Calculations on Fe2Ni2Tl (R-3m) with r2SCAN yield a magnetic moment of 1.41 μB/atom.
With HSE06, we obtain for Sr2HFCl2 (P-4m2) a formation energy of -2.53 eV/atom.